Na3Sc2SbSe6 (space group C2/m) by r2SCAN+SOC => spin-orbit-induced spin splitting in the valence band 0.00 meV, spin-splitting coefficient αVB 0.00 eV Å, conduction band spin-splitting energy 0.00 meV, CB spin-splitting coefficient α 0.00 eV Å
Ti3Mo3Ga2 (space group Pmm2) by r²SCAN => maximum ρλ over the transport axes 19.6 ×10⁻¹⁶ Ω m²
Fr2NaHgF6 (space group Fm-3m) by r²SCAN => electric field gradient Vzz at Fr 0.00 ×10²¹ V/m², electric field gradient Vzz at Na 0.00 ×10²¹ V/m², electric field gradient Vzz at Hg 0.00 ×10²¹ V/m², electric field gradient Vzz at F 14.2 ×10²¹ V/m², quadrupole asymmetry parameter for fluorine 0.00
Y3Bi (space group P4_2/n) by r2SCAN+rVV10 => number of interstitial electrons per formula unit 0.03
La2Pd3Al4Sn (space group P-4m2) by r²SCAN => La 5d PDOS per atom integrated over occupied states 2.1, EF-referenced center of mass of the occupied La 5d partial DOS -2.14 eV, La 4f PDOS per atom integrated over occupied states 0.1, EF-referenced center of mass of the occupied La 4f partial DOS -1.75 eV, Pd 4d PDOS per atom integrated over occupied states 9.3, EF-referenced center of mass of the occupied Pd 4d partial DOS -3.48 eV
C13H10BrNO (space group P-1) by r2SCAN+rVV10 => electric field gradient Vzz at O -15.3 ×10²¹ V/m², quadrupole asymmetry parameter for oxygen 0.27, size of the O NMR quadrupolar coupling CQ 9.45 MHz, position of the highest-frequency peak in the oxygen NQR spectrum 2.80 MHz, electric field gradient Vzz at N -7.27 ×10²¹ V/m², quadrupole asymmetry parameter for nitrogen 0.25
ZrTi2Co (space group Pnma) by r²SCAN => mean Bader charge on zirconium atoms 0.93 e, mean Bader charge on titanium atoms 0.71 e, mean Bader charge on cobalt atoms -2.35 e
La3Pd2Au3 (space group Cmcm) by r²SCAN => partial DOS of La 5d states at EF per eV and La atom 0.76, partial DOS of La 4f states at EF per eV and La atom 0.084, partial DOS of Pd 4d states at EF per eV and Pd atom 0.10, partial DOS of Au 5d states at EF per eV and Au atom 0.051
Ba8Ca2Mg (space group C2/m) by r²SCAN => bulk modulus K 10 GPa
CuAmOSe (space group P4/nmm) by r²SCAN => unscreened plasma frequency 0.86 eV, root-mean-square Fermi velocity 1.02 ×10⁵ m/s, electrical resistivity times electron MFP 75.4 ×10⁻¹⁶ Ω m², minimum unscreened plasma frequency 0.68 eV, max. plasma freq. 0.93 eV, ρλ product along the best axis 64.9 ×10⁻¹⁶ Ω m²
YTa2Fe3 (space group P4/mmm) by r²SCAN => wavelength of the reflectance dip 460 nm, reflectance at the local minimum of the reflection spectrum 50 %
K3Ba2TcO6 (space group C2/m) by HSE => calculated E_gap 1.6 eV